When BaLaO6RuSr (space group R3) (+3% uniaxial strain along [11-20]) is calculated with HSE06 (remark: not the ground state), the volume is 15.2 Å³ per atom.
We ran PET-OMAD-S (machine-learned potential) on Mo2Nb (space group Fmmm) and found that its polycrystalline shear modulus in the Voigt-Reuss-Hill approximation is 75.46 GPa, its VRH Young's modulus is 203.3 GPa, its Poisson's ratio from the Hill-averaged bulk and shear moduli is 0.347, its polycrystalline longitudinal elastic wave velocity v_l is 5.718 km s⁻¹, its shear sound speed (polycrystalline) is 2.766 km s⁻¹ and its Debye temperature derived from elastic moduli is 367.4 K.
We ran PBEsol+DMFT on BaO8PdV2 (space group P-3) (-1% biaxial strain in the (11-20) plane) and found that its largest persistent d-electron local moment in the paramagnet is 0.036 μB and its largest equal-time local magnetic moment of any d shell is 1.107 μB.
When Al3CoPt2 (space group P4/mmm) (-0.75% uniaxial strain along [110]) is calculated with PBEsol (remark: without LO-TO splitting), the top zone-centre optical mode is 358 cm-1.